Simulation summary

LDA gives ZrHfTiO (Immm) (remark: doubtful: it includes the strain energy of another functional's geometry) an energy of mixing from ZrTi2O and ZrHf2O in the Cmmm structure of -4.274 meV/atom.